- ZrSn₂ (space group Fddd), r2SCAN structure, axes a < b < c: r²SCAN+SOC + Boltzmann transport with a constant relaxation time (remark: the same calculation in r2SCAN missed its lab check on Hall coefficients for a constant mean free path; the mean Hall coefficient's sign depends on the scattering that is assumed) ordinary weak-field Hall coefficient at 295 K (negative if electron-like) (field along a) -1.23 ×10⁻¹⁰ m³/C, ordinary weak-field Hall coefficient at 295 K (negative if electron-like) (field along b) -1.65 ×10⁻¹⁰ m³/C, ordinary weak-field Hall coefficient at 295 K (negative if electron-like) (field along c) -2.17 ×10⁻¹⁰ m³/C, ordinary weak-field Hall coefficient at 295 K (negative if electron-like) (averaged over directions) -1.68 ×10⁻¹⁰ m³/C
- gaseous GeOF, name: fluorooxogermanium: ωB97X-D3(BJ) Hirshfeld charge on the Ge atom 0.55 e, Hirshfeld charge on the O atom -0.32 e, Hirshfeld charge on the F atom -0.23 e, Hirshfeld spin population on the Ge atom 0.37, Hirshfeld spin population on the O atom 0.55, Hirshfeld spin population on the F atom 0.09
- TaN (tantalum(III) nitride) (space group P6̄m2), WC-type structure, in biaxial tension in (0001), equal strains in the plane, free along its normal: RPBE (remark: past the first instability in r2SCAN) mean in-plane true stress (at 16% biaxial strain) 59.0 GPa, mean in-plane true stress (at 18% biaxial strain) 60.2 GPa, mean in-plane true stress (at 20% biaxial strain) 60.7 GPa, mean in-plane true stress (at 22% biaxial strain) 60.4 GPa, mean in-plane true stress (at 24% biaxial strain) 59.6 GPa, mean in-plane true stress (at 26% biaxial strain) 58.4 GPa
- amorphous In-Ga-Zn oxide (In:Ga:Zn = 1:3:6), O atom (neighbours Zn at 1.97 Å (which has 4 O), Zn at 2.08 Å (4 O), In at 2.11 Å (5 O)), defect-free, quenched sample 3, 1 eV broadening, energy scale calibrated to ZnO's measured peak: r²SCAN with a full core hole (remark: not checked against measurements; a learned potential made the glass) peak cross-section of the O K-edge absorption (1st of 4 peaks) 1.05 Mb, peak cross-section of the O K-edge absorption (2nd of 4 peaks) 0.60 Mb, peak cross-section of the O K-edge absorption (3rd of 4 peaks) 0.55 Mb, peak cross-section of the O K-edge absorption (4th of 4 peaks) 0.54 Mb
- methylated amorphous SiO₂ with 2.8 Si-CH₃/nm² and 1.4 OH/nm² (model of SiOCH), reaction [C8H17O3P]H* + RuO4 → [C8H17O3P]ORuO2(OH)* at a full inhibitor layer of octylphosphonic acid (bound by OctPO3H2 + OH* → PC8H18O3* + H2O; 0.7 per nm²), 1.45 nm² cell, gas at 10 Pa: transition-state theory on rev-vdW-DF2//r²SCAN+rVV10 (remark: not checked against measurements; one patch of a glass that a learned potential made; the slab may have a lower form; with estimated vibrations) Arrhenius activation energy of the reaction from the adsorbed state (250 °C) 0.72 eV, log10 of the rate constant of the reaction from the adsorbed state in s⁻¹ (250 °C) 5.3, log10 of the reverse rate constant in s⁻¹ (250 °C) -2.3, log10 of the reaction probability per collision (250 °C) -8.3
- ZnSe (zinc monoselenide) (space group F4̄3m), extrinsic stacking fault (ESF) on (111): r²SCAN expansion normal to the fault 0.024 Å, step in an electron's potential energy across the fault (going towards the cation face) 0.012 eV
- sapphire (aluminium oxide), Feᵢ, charge -1, spin 1/2, about C1 symmetry, nucleus: O with 3 Al at 1.73 to 1.87 Å, 2.77 Å from the atom with the most spin: PBEsol on HSE06 geometries (remark: this charge is never the stable one; the sign means little, as η is near 1) quadrupole coupling eQVzz/h of ¹⁷O 1.62 MHz
- gaseous Co(SiCl3)(CO)4, name: tetracarbonyl(trichlorosilyl)cobalt: B2GP-PLYP-D3(BJ)//ωB97X-D3(BJ) (remark: not checked against measurements; the double hybrid and the other functionals disagree) vertical ionization energy 10.43 eV